Crystal; System; Functional; Remark; Result
extra O atom at an interstitial site near the amorphous HfO2/amorphous InGaZnO4 interface; 3.2 Å into the amorphous HfO2 from interface 2, bonded to 1 Hf + 1 O at charge +2, bonded to 1 Ga + 2 In + 1 Zn at charge -2; HSE06; "one site in one model; a metastable level; not converged with the cell's size; its depth differs with its charge; this method missed its lab check"; "trap energy ET − EV for the +2/+1 transition, with respect to the a-InGaZnO4 valence band 1.56 eV; separation between the amorphous InGaZnO4 conduction-band edge and the +2/+1 trap level, EC − Et 1.07 eV; trap energy ET − EV for the +2/+1 transition, with respect to the a-HfO2 valence band 1.06 eV; separation between the amorphous HfO2 conduction-band edge and the +2/+1 trap level, EC − Et 4.50 eV"
an O vacancy with added S near the interface of amorphous SiO2 on amorphous InGaZnO4; 6.4 Å into the amorphous InGaZnO4 from interface 1; TASK; "one site in one model; one charge is only metastable; the glass itself may hold the carrier; the same calculation in HSE06 missed its lab check"; trap energy ET − EV for the +1/0 transition, with respect to the a-InGaZnO4 valence band -0.13 eV
single oxygen vacancy flanked by 2 N that substitute for 2 O, near the interface of amorphous Al2O3 on amorphous InGaZnO4; 0.2 Å into the amorphous InGaZnO4 from interface 1; r2SCAN; "one site in one model; one charge is only metastable; involves a charge at which two N have bonded as N2 or its anion; the defect moves or rebonds away from this site; includes a wider rearrangement of the stack; an unsure charge correction; the same calculation in HSE06 missed its lab check"; "trap energy ET − EV for the +3/+2 transition, with respect to the a-InGaZnO4 valence band 2.17 eV; trap energy ET − EV for the +3/0 transition, with respect to the a-InGaZnO4 valence band 1.78 eV; trap energy ET − EV for the +2/+1 transition, with respect to the a-InGaZnO4 valence band 2.15 eV"